{"formula": "K2ThSnSe2S2", "sg": "No. 10", "xc": "hybrid DFT (HSE06)", "remark": "doubtful: it includes the strain energy of another functional's geometry", "excess enthalpy over a mechanical mixture of P2/m K2ThSnSe4 and P2/m K2ThSnS4 [meV per atom]": 20.99}